DFT results

## aqueous conversion of [Pb(NH3)(OH)(H2O)2]⁺ (distorted seesaw, singlet) to [Pb(NH3)(OH)]⁺ (bent, singlet), H₂O(l) used to balance the equation
r2SCAN-D4/SMD//B3LYP-D4 with no outer waters results
remark: not checked against measurements
standard Gibbs free energy change at 25 °C: 16.6 kJ mol⁻¹

## aqueous conversion of [Zr(H3SiO4)2(OH)2(H2O)3] (pentagonal bipyramidal, singlet, ligand bound by 2 O, protonated at O ×6) to [Zr(H3SiO4)2(OH)2(H2O)2] (octahedral, singlet, ligand bound by 2 O, protonated at O ×6), balanced by liquid water; ligand, in any protonation state: silicate
LC-ωPBE-D3(BJ)/SMD//B3LYP-D4 with no outer waters results
remark: not checked against measurements
standard Gibbs free energy change at 25 °C: -23.7 kJ mol⁻¹

## aqueous conversion of [Ce(C2H5O7P2)(OH)(H2O)5]⁻ (square antiprismatic, doublet, ligand bound by 2 phosphoryl O, protonated at alcohol O and phosphoryl O) to [Ce(C2H5O7P2)(OH)(H2O)3]⁻ (octahedral, doublet, ligand bound by 2 phosphoryl O, protonated at alcohol O and phosphoryl O), balanced by liquid water; ligand, in any protonation state: 1-hydroxyethane-1,1-diphosphonate
r2SCAN-D4/SMD//B3LYP-D4 with no outer waters results
remark: not checked against measurements; Ce's f orbital was held fixed, which can move it by several kJ/mol
standard Gibbs free energy change at 25 °C: -6.9 kJ mol⁻¹

## aqueous conversion of [Mn(NH2OH)2(H2O)4]²⁺ (octahedral, sextet, ligand bound by 1 O on N and 1 amine N, protonated at O on N and amine N) to [Mn(NH2OH)2(H2O)4]²⁺ (octahedral, sextet, ligand bound by 2 O on N, protonated at amine N ×2), ligand, in any protonation state: hydroxylamine
ωB97M-V/SMD//B3LYP-D4 with 12 explicit outer waters and a learned potential's vibrations results
remark: not checked against measurements; unsure by about 10 kJ/mol
standard Gibbs free energy change at 25 °C: 12.0 kJ mol⁻¹

## aqueous conversion of [B(C2O4)(OH)(H2O)] (tetrahedral, singlet, ligand bound by 2 carboxyl O) to [B(C2HO4)(OH)2] (trigonal planar, singlet, ligand bound by 1 carboxyl O, protonated at carboxyl O), balanced by liquid water; ligand, in any protonation state: oxalate
LC-ωPBE-D3(BJ)/SMD//B3LYP-D4 with no outer waters results
remark: not checked against measurements
standard Gibbs free energy change at 25 °C: 17.3 kJ mol⁻¹

## aqueous conversion of [Ni(SO4)2(H2O)4]²⁻ (octahedral, triplet, ligand bound by 2 sulfuryl O) to [Ni(SO4)2(H2O)3]²⁻ (octahedral, triplet, ligand bound by 3 sulfuryl O), balanced by liquid water; ligand, in any protonation state: sulfate
PBE0-D3(BJ)/SMD//B3LYP-D4 with no outer waters results
remark: not checked against measurements
standard Gibbs free energy change at 25 °C: 12.1 kJ mol⁻¹

## aqueous conversion of [Ce(C10H12N2O8)(H2O)2]⁻ (distorted dodecahedral, doublet, ligand bound by 2 amine N and 4 carboxyl O) to [Ce(C10H12N2O8)]⁻ (octahedral, doublet, ligand bound by 2 amine N and 4 carboxyl O), balanced by liquid water; ligand, in any protonation state: ethylenediaminetetraacetate
LC-ωPBE-D3(BJ)/SMD//B3LYP-D4 with no outer waters results
remark: not checked against measurements
standard Gibbs free energy change at 25 °C: 3.9 kJ mol⁻¹

## aqueous conversion of [In(C2O4)3]³⁻ (distorted octahedral, singlet, ligand bound by 6 carboxyl O) to [In(C2O4)3(H2O)]³⁻ (capped trigonal prismatic, singlet, ligand bound by 6 carboxyl O), balanced by liquid water; ligand, in any protonation state: oxalate
PBE0-D3(BJ)/SMD//B3LYP-D4 with no outer waters results
remark: not checked against measurements
standard Gibbs free energy change at 25 °C: 26.9 kJ mol⁻¹

## aqueous conversion of [Hg(H2O)6]²⁺ (octahedral, singlet) to [Hg(H2O)7]²⁺ (capped octahedral, singlet), H₂O(l) used to balance the equation
LC-ωPBE-D3(BJ)/SMD//B3LYP-D4 with no outer waters results
remark: not checked against measurements
standard Gibbs free energy change at 25 °C: 9.9 kJ mol⁻¹

## the aqueous conversion of [Hf(C3H6NO2)(OH)3(H2O)] (octahedral, singlet, ligand bound by 1 amine N and 1 carboxyl O) to [Hf(C3H7NO2)(OH)4(H2O)] (octahedral, singlet, ligand bound by 1 carboxyl O, protonated at amine N), balanced by liquid water; ligand, in any protonation state: L-alaninate
ωB97M-V/SMD//B3LYP-D4 with 12 explicit outer waters and a learned potential's vibrations results
remark: not checked against measurements; unsure by about 10 kJ/mol
standard Gibbs free energy change at 25 °C: 3.0 kJ mol⁻¹

## the aqueous conversion of [Zn(C2O4)(OH)(H2O)2]⁻ (distorted trigonal bipyramidal, singlet, ligand bound by 2 carboxyl O) to [Zn(C2O4)(OH)(H2O)]⁻ (tetrahedral, singlet, ligand bound by 2 carboxyl O), balanced by liquid water; ligand, in any protonation state: oxalate
LC-ωPBE-D3(BJ)/SMD//B3LYP-D4 with no outer waters results
remark: not checked against measurements
standard Gibbs free energy change at 25 °C: -8.2 kJ mol⁻¹

## aqueous conversion of [Mn(C2H7NO)(H2O)4]²⁺ (octahedral, sextet, ligand bound by 1 alcohol OH and 1 amine N, protonated at coordinated alcohol O) to [Mn(C2H7NO)(H2O)5]²⁺ (octahedral, sextet, ligand bound by 1 amine N, protonated at alcohol O), balanced by liquid water; ligand, in any protonation state: ethanolamine
ωB97M-V/SMD//B3LYP-D4 with 12 explicit outer waters and a learned potential's vibrations results
remark: not checked against measurements; unsure by about 10 kJ/mol; a structure keeps a stray imaginary mode
standard Gibbs free energy change at 25 °C: 16.0 kJ mol⁻¹

## aqueous conversion of [NbO(C6H4O2)(OH)2(H2O)]⁻ (distorted octahedral, singlet, ligand bound by 2 phenolic O) to [NbO(C6H4O2)(OH)2]⁻ (square pyramidal, singlet, ligand bound by 2 phenolic O), balanced by liquid water; ligand, in any protonation state: catecholate
LC-ωPBE-D3(BJ)/SMD//B3LYP-D4 with no outer waters results
remark: not checked against measurements
standard Gibbs free energy change at 25 °C: -2.7 kJ mol⁻¹

## aqueous conversion of [Cu(C2H3N)(H2O)3]⁺ (distorted tetrahedral, singlet, ligand bound by 1 N) to [Cu(C2H3N)(H2O)]⁺ (linear, singlet, ligand bound by 1 N), balanced by liquid water; ligand, in any protonation state: acetonitrile
ωB97M-V/SMD//B3LYP-D4 with no outer waters results
remark: not checked against measurements
standard Gibbs free energy change at 25 °C: -1.6 kJ mol⁻¹

## aqueous conversion of [Mn(NH2OH)(H2O)5]²⁺ (octahedral, sextet, ligand bound by 1 O on N, protonated at amine N) to [Mn(NH2OH)(H2O)5]²⁺ (octahedral, sextet, ligand bound by 1 O on NH, protonated at coordinated O on N), ligand, in any protonation state: hydroxylamine
r2SCAN-D4/SMD//B3LYP-D4 with no outer waters results
remark: not checked against measurements
standard Gibbs free energy change at 25 °C: 13.3 kJ mol⁻¹

## the aqueous conversion of [Zr(C2H5O7P2)(OH)(H2O)4] (dodecahedral, singlet, ligand bound by 3 phosphoryl O, protonated at alcohol O and phosphoryl O) to [Zr(C2H5O7P2)(OH)(H2O)3] (pentagonal bipyramidal, singlet, ligand bound by 3 phosphoryl O, protonated at alcohol O and phosphoryl O), balanced by liquid water; ligand, in any protonation state: 1-hydroxyethane-1,1-diphosphonate
ωB97M-V/SMD//B3LYP-D4 with no outer waters results
remark: not checked against measurements
standard Gibbs free energy change at 25 °C: -3.3 kJ mol⁻¹

## aqueous conversion of [Ru(C6H6NO6)(H2O)2] (octahedral, doublet, ligand bound by 1 amine N and 3 carboxyl O) to [Ru(C6H6NO6)(H2O)3] (octahedral, doublet, ligand bound by 1 amine N and 2 carboxyl O), balanced by liquid water; ligand, in any protonation state: nitrilotriacetate
ωB97M-V/SMD//B3LYP-D4 with no outer waters results
remark: not checked against measurements
standard Gibbs free energy change at 25 °C: 34.0 kJ mol⁻¹

## aqueous conversion of [MoO2(O2)(H2O)2] (roughly trigonal prismatic, singlet, ligand bound by 2 O) to [MoO(O2)(OH)2(H2O)] (octahedral, singlet, ligand bound by 2 O), balanced by liquid water; ligand, in any protonation state: peroxide
LC-ωPBE-D3(BJ)/SMD//B3LYP-D4 with no outer waters results
remark: not checked against measurements
standard Gibbs free energy change at 25 °C: 1.0 kJ mol⁻¹

## aqueous conversion of [Co(NH2OH)(OH)(H2O)4]⁺ (octahedral, quartet, ligand bound by 1 amine N, protonated at O on N) to [Co(NH2OH)(OH)(H2O)3]⁺ (trigonal bipyramidal, quartet, ligand bound by 1 amine N, protonated at O on N), balanced by liquid water; ligand, in any protonation state: hydroxylamine
ωB97M-V/SMD//B3LYP-D4 with no outer waters results
remark: not checked against measurements
standard Gibbs free energy change at 25 °C: 14.3 kJ mol⁻¹

## aqueous conversion of [Al(HCO3)(OH)(H2O)4]⁺ (octahedral, singlet, ligand bound by 1 O, protonated at O) to [Al(HCO3)(OH)(H2O)3]⁺ (trigonal bipyramidal, singlet, ligand bound by 1 O, protonated at O), balanced by liquid water; ligand, in any protonation state: carbonate
PBE0-D3(BJ)/SMD//B3LYP-D4 with no outer waters results
remark: not checked against measurements
standard Gibbs free energy change at 25 °C: 13.4 kJ mol⁻¹

## aqueous conversion of [Ti(C6H5O7)(OH)3]²⁻ (distorted octahedral, singlet, ligand bound by 1 alcohol O and 2 carboxyl O, protonated at carboxyl O) to [Ti(C6H4O7)(OH)2(H2O)]²⁻ (octahedral, singlet, ligand bound by 1 alcohol O and 2 carboxyl O), balanced by liquid water; ligand, in any protonation state: citrate
ωB97M-V/SMD//B3LYP-D4 with no outer waters results
remark: not checked against measurements
standard Gibbs free energy change at 25 °C: 19.3 kJ mol⁻¹

## aqueous conversion of [SnF3(OH)(H2O)2] (octahedral, singlet) to [SnF3(OH)(H2O)3] (pentagonal bipyramidal, singlet), H₂O(l) used to balance the equation
PBE0-D3(BJ)/SMD//B3LYP-D4 with no outer waters results
remark: not checked against measurements
standard Gibbs free energy change at 25 °C: 34.3 kJ mol⁻¹

## the aqueous conversion of H4P2O7 (singlet, closed by a hydrogen bond from an acidic OH to another of its oxygens, protonated at phosphoryl O ×4) to H4P2O7 (singlet, protonated at phosphoryl O ×4), ligand, in any protonation state: pyrophosphate
PBE0-D3(BJ)/SMD//B3LYP-D4 with no outer waters results
remark: not checked against measurements
standard Gibbs free energy change at 25 °C: 2.0 kJ mol⁻¹

## aqueous conversion of [VO2Cl2]⁻ (tetrahedral, singlet) to [VO2Cl2(H2O)]⁻ (trigonal bipyramidal, singlet), H₂O(l) used to balance the equation
LC-ωPBE-D3(BJ)/SMD//B3LYP-D4 with no outer waters results
remark: not checked against measurements
standard Gibbs free energy change at 25 °C: 27.8 kJ mol⁻¹